Simulation summary

Ge<sub>3</sub>Si<sub>3</sub>N<sub>8</sub> [R3, No. 146], ε = +1.5% along [0001], all other strain components zero by GGA-PBEsol => electron effective mass m* 0.34 m₀
AgLi<sub>6</sub>BiO<sub>6</sub> [R-3m, No. 166] by mBJ => electron effective mass m* 0.55 m₀
GeSi<sub>2</sub>N<sub>4</sub> [Cc, No. 9], ε_[001] = -3%, uniaxial by GFN1-xTB (tight binding) => electron effective mass m* 0.70 m₀
GeBi<sub>3</sub>SbTe<sub>7</sub> [P3m1, No. 156] by GGA-PBE => electron effective mass m* 0.11 m₀
Mo2Se3Te [P3m1], +1.6% biaxial strain in the (0001) plane by r2SCAN+rVV10 => electron effective mass m* 0.68 m₀
YScInN3 [C2/m], at 16 GPa by WC => electron effective mass m* 0.38 m₀
Tl<sub>2</sub>InBr<sub>3</sub> [Cmmm, No. 65] by WC (remark: doubtful) => electron effective mass m* 0.16 m₀
GeSiO<sub>4</sub> [P321, No. 150], (0001) plane strained biaxially by +2% by GGA-PBE => electron effective mass m* 0.59 m₀
4H-zinc sulfide [P6<sub>3</sub>mc, No. 186], (0001) plane strained biaxially by +1% by LDA => electron effective mass m* 0.17 m₀; vs measured: unstrained ZnS (phase not stated): electron mass = 0.28 m_e (300 K)
SnGe<sub>5</sub>N<sub>8</sub> [Pm, No. 6], +2.4% biaxial strain parallel to (001), zero out-of-plane strain by GGA-PBEsol => electron effective mass m* 0.19 m₀
MoWO<sub>6</sub> [Amm2, No. 38], (001) plane strained biaxially by -0.8% by GGA-PBEsol (remark: doubtful: the result may have an error that comes from the set-up or the analysis) => electron effective mass m* 0.43 m₀
Si<sub>3</sub>N<sub>2</sub>O<sub>3</sub> [Cmc2<sub>1</sub>, No. 36] by PBE+D3 => electron effective mass m* 0.59 m₀
SnPbHf<sub>2</sub>O<sub>6</sub> [Amm2, No. 38], (010) plane strained biaxially by +2% by r²SCAN => electron effective mass m* 0.37 m₀
NaMnBi [P4/nmm, No. 129], (110) plane strained biaxially by +0.75% by TASK => electron effective mass m* 1.32 m₀
GeBiSbTe4, sheet, -0.5% biaxial strain in its plane by WC => electron effective mass m* 0.09 m₀
LiReO<sub>4</sub> (lithium perrhenate) [Fd-3m, No. 227] by GGA-PBEsol (remark: doubtful) => electron effective mass m* 3.53 m₀